In4AlP5 (space group R3m) | PBEsol | harmonic mean of the directional hole effective masses 0.173 m_0
Al7As4Sb3 (space group R3m, #160) | optB88-vdW | harmonic mean of the directional hole effective masses 0.248 m_0
ScZnInO4 (space group R3m, #160) | LDA | harmonic mean of the directional hole effective masses 1.903 m_0
ScSbSe3, atomically thin sheet | WC | harmonic mean of the directional hole effective masses 0.377 m_0
ordered Sn0.25Ge0.5Si0.25O2 (space group Immm, #71) | PBEsol | harmonic mean of the directional hole effective masses 1.314 m_0
AlN, uniaxial [0001] strain of +1% | PBEsol | harmonic mean of the directional hole effective masses 0.640 m_0 | strain energy 1.007 meV atom⁻¹ | applied uniaxial stress (σ > 0 for tension) 3.079 GPa
ordered In0.4Al0.6As0.2Sb0.8 (space group Imm2, #44), in the unit cell of Ga2Al3AsSb4 | PBE+D3 | harmonic mean of the directional hole effective masses 0.144 m_0
clinopyroxene MgGeO3 (space group C2/c, #15), uniaxially strained by +3.6% along [001], zero transverse strain | PBE | harmonic mean of the directional hole effective masses 2.128 m_0
Sc2GaAl2Sb5 (space group Imm2, #44) | PBEsol | harmonic mean of the directional hole effective masses 0.342 m_0
Cd3SeTe2 (space group Imm2, #44), +1.5% biaxial strain parallel to (001) | PBE | harmonic mean of the directional hole effective masses 0.113 m_0 | strain energy 1.878 meV atom⁻¹ | mean in-plane stress σ_∥ (positive = tensile) 0.578 GPa
ScInAlN3 (space group P3m1, #156), +1.8% shear, axes [1-100] and [0001] | AM05 | harmonic mean of the directional hole effective masses 0.594 m_0
ordered WSe0.75Te1.25 (space group P3m1, #156) | PBE | harmonic mean of the directional hole effective masses 1.423 m_0
AlBN2 (space group P3m1, #156), -2% biaxial strain parallel to (0001) | PBE | harmonic mean of the directional hole effective masses 0.865 m_0
BSc2N3 (space group P3m1, #156) | PBE | harmonic mean of the directional hole effective masses 2.301 m_0
InAl2Sb3 (space group P3m1), at 1.5 GPa | PBEsol | harmonic mean of the directional hole effective masses 0.132 m_0
InGaAlP3 (space group Cm, #8), uniaxial [010] strain of -3% | r2SCAN | harmonic mean of the directional hole effective masses 0.286 m_0 | strain energy 8.143 meV atom⁻¹ | applied uniaxial stress (σ > 0 for tension) -3.984 GPa
orthorhombic ZnSiN2, uniaxially strained by +1.5% along [100], zero transverse strain | r²SCAN+rVV10 | harmonic mean of the directional hole effective masses 1.133 m_0
ordered In0.5Ga0.5BN2 (space group Pm, #6) | r2SCAN | harmonic mean of the directional hole effective masses 0.544 m_0
LuAl3O6 (space group R3), +2.25% biaxial strain in the (11-20) plane | PBE (remark: doubtful) | harmonic mean of the directional hole effective masses 2.460 m_0
LiBiSn2O6 (space group P4/mmm) | PBEsol (remark: doubtful) | harmonic mean of the directional hole effective masses 1.563 m_0
ordered Mg3P0.5As1.5 (space group R-3m, #166) | PBE | harmonic mean of the directional hole effective masses 0.461 m_0
GeZrSi2O8 (space group I-4m2, #119) | PBE | harmonic mean of the directional hole effective masses 2.102 m_0
demicheleite-(Cl) (BiSCl), -1% biaxial strain parallel to (001) | r2SCAN | harmonic mean of the directional hole effective masses 0.821 m_0
HfSn3Se6S2, atomically thin sheet | PBEsol (remark: doubtful: the gap is so narrow that the bands may be inverted) | harmonic mean of the directional hole effective masses 0.432 m_0